Q: What does HSE give for LiScTe2 in P-3m1, #164?
A: The calculated least direct gap is 2.06 eV.